## cubic Sr2HfSnO6 [Fm-3m, cubic], at the lattice parameters of Sr2HfGeO6
r2SCAN+D3(BJ)-ATM results
lowest Γ-point phonon frequency excluding acoustic modes (imaginary reported as negative): -208.6 1/cm
average high-frequency dielectric constant: 3.850
directionally averaged long-wavelength refractive index: 1.962
Δn (ne − no): 0.000

## cubic V4CN3 [Pm-3m, cubic]
RPBE results
density of states within about 0.2 eV of the Fermi energy: 0.800 states/eV per atom
Hill-averaged shear modulus GH: 165.7 GPa
E_Hill: 419.6 GPa
C11: 555.4 GPa
C12: 171.3 GPa
C44: 150.1 GPa

## Sn3Se5S, 2D sheet, both in-plane lattice constants changed by +2%
HSE06@PBE results
theoretical minimum vertical band gap: 1.909 eV

## cubic NaMgF3
r2SCAN meta-GGA results
density ρ: 2.948 g/cm^3
mean nearest-neighbor separation: 2.105 Å
unit cell dimension a: 3.887 Å
min. NN distance for Mg: 1.944 Å
measured: a = 3.955 Å (perovskite, high-temperature form, above 900 C); NaMgF3 (neighborite, Pnma): density = 3.03 g/cm³